When a (1 1 0) slab of Sc₄Pd₅Ag (P4/mmm, tetragonal) (4.7 Å film) is calculated with HSE06, the calculated bandgap is 0.0 eV.

When the (001) surface of La2IrRhB2N2 (P-4m2) (15.0 Å film) is calculated with PBEsol, the γ_surf is 1.0 J/m².

We ran HSE06 on BaYCuSe3 (P21/m) and found that its calculated bandgap is 1.6 eV.

When Si3C4 (Imm2) is calculated with GFN1-xTB (tight binding), the density of states N(E) averaged over approximately E_F ± 0.4 eV is 0.103 states/eV per atom.

When the (100) surface of ScHfSn (P4/nmm) (6.3 Å film) is calculated with HSE06 (remark: doubtful: it includes the strain energy of another functional's geometry), the γ_surf is 1.7 J/m².

We ran optPBE-vdW on Cs₂KMoCl₆ (Fm3̄m, cubic) and found that its atomic volume is 32 A^3/atom.

When Hf5AlPb2 (I4/mcm) is calculated with HSE03, the density of states N(E) averaged over approximately E_F ± 0.4 eV is 0.673 states/eV per atom.

When Pb2Sn2SeTe3 (R-3m) is calculated with r2SCAN (remark: without LO-TO splitting), the highest-frequency Γ mode without LO–TO splitting is 134 cm⁻¹.

When the Hg_{Ag} defect in Rb₃KAg₂P₂ (Pm, monoclinic) (1 in 8) is calculated with MS-B86bl (remark: doubtful: it includes the strain energy of another functional's geometry), the substitution energy is 0.7 eV.

When the Cd_{Ag} defect in NaAgIn₂Te₄ (I4̄, tetragonal) (1 in 4) is calculated with r²SCAN+rVV10+SOC (remark: doubtful: it includes the strain energy of another functional's geometry), the substitution energy is 0.2 eV.

When the V_{O} (q = 0) defect (site 1 of 2) in CaBi₂O₆ (P4₂/mnm, tetragonal) (36-atom cell) is calculated with r2SCAN, the mean outward relaxation of the nearest neighbours around the defect is 0.177 angstrom and the maximum displacement of a host atom from its unrelaxed position is 0.374 angstrom.

We ran PBEsol on KLiS (P6₃/mmc, hexagonal) and found that its calculated bandgap is 2.8 eV.

We ran r²SCAN+D3(BJ) on Hf₃PtSe₈ (P3̄m1, trigonal) and found that its lattice parameter a is 3.738 angstrom and its c is 24.11 angstrom.

We ran r²SCAN+D3(BJ) on a (0 1 0) slab of BaAgF₆ (C2/m, monoclinic) (7.7 Å film) and found that its γ_surf is 0.3 J/m².

We ran rSCAN on Ta₃Al₂C (P4₁32, cubic) (remark: doubtful: it includes the strain energy of another functional's geometry) and found that its E_f is -0.5 eV per atom.

We ran HSE06 on a (0 0 1) slab of NiZnAs (P4/nmm, tetragonal) (5.5 Å film) and found that its density of states N(E) averaged over approximately E_F ± 0.2 eV is 0.635 states/eV per atom.

When LaPd₄Ge₂ (P4₂/mnm, tetragonal) is calculated with r2SCAN, the lattice parameter a is 7.958 angstrom and the c is 3.922 angstrom.

We ran LDA on S substituting for P (site 1 of 3) in Al2B6N5P3 (P3m1) (16.7% S) (remark: doubtful) and found that its total spin magnetic moment of the cell is 0.166 μ_B and its largest atomic spin magnetic moment is 0.013 μ_B.

When the (010) surface of PtCu2Al (C2/m) (5.5 Å film) is calculated with LDA, the density of states N(E) averaged over approximately E_F ± 0.2 eV is 0.475 states/eV per atom.

When PbGe₂Si₅ (Fmm2, orthorhombic) is calculated with PBEsol, the atomic volume is 23 A^3/atom.

When Zr5Ti3N8 (P4/mmm) is calculated with SevenNet-0 (machine-learned potential), the elastic constant C44 is 80.75 GPa and the Poisson's ratio (Voigt–Reuss–Hill average) is 0.327.

We ran PBEsol on the Ga_{Al} defect (site 1 of 6) in Ni₃CuAl₆ (P3m1, trigonal) (4.17% Ga) and found that its density of states N(E) averaged over approximately E_F ± 0.4 eV is 0.230 states/eV per atom.

We ran vdW-DF2 on ZrMoGe (Pnma, orthorhombic) and found that its density of states N(E) averaged over approximately E_F ± 0.4 eV is 0.498 states/eV per atom.

When Mg₂Sc₂Pd₃Pt₉ (I4/mmm, tetragonal) is calculated with r2SCAN, the atomic volume is 15 A^3/atom.